GeSi5N8 (Pm), Se substituting for N (site 7 of 8), 1 in 16
functional: DFT-r2SCAN
calculated largest energy gap near the Fermi level: 2.543 eV
calculated occupied-unoccupied gap: 0.000 eV

rutile TiO2 (P42/mnm), (100) surface, 6.9 Å film
functional: DFT-PBEsol
mean nearest-neighbor separation: 1.867 Å
film thickness (nucleus to nucleus): 6.458 Å
shortest interatomic contact: 1.840 Å

(110)-oriented CsCl-type AlRu surface, 6.4 Å thick
functional: DFT-r2SCAN
remark: doubtful: it includes the strain energy of another functional's geometry
E_surf: 2.42 J/m^2

HfN₄Zr₃ (Imm2, no. 44), Cl_N center (next to 2 Hf and 4 Zr), x_Cl = 6.25%
functional: DFT-r2SCAN
density of states within about 0.4 eV of the Fermi energy: 0.272 states/eV per atom

CoNi₂Si₆ (Immm, no. 71)
functional: rSCAN
remark: doubtful: it includes the strain energy of another functional's geometry
formation energy per atom: -0.39 eV atom⁻¹

Cd₂S₃Zn (Imm2, no. 44), P_S center (next to 2 Cd and 2 Zn), site fraction 1/15
functional: DFT-r2SCAN
total spin magnetic moment of the cell: 1 μB
largest local spin magnetic moment μ_spin: 0.275 μB

GeCrTe3, neutral Te-on-Cr antisite in a sheet, 30-atom cell, from the pure elements
functional: PET-OMat-S (machine-learned potential)
E_f: 1.15 eV

rutile SnO2 (P42/mnm), (100) surface, 14.5 Å film
functional: CHGNet 0.3.0 (machine-learned potential)
E_surf: 0.94 J/m^2